First-principles data

Formula & Space group & Functional & Theoretical lowest direct band-gap energy E_dir [eV] \\
\hline
ScAl2GaN4 & Pmm2 & r2SCAN+D3(BJ) & 3.123 \\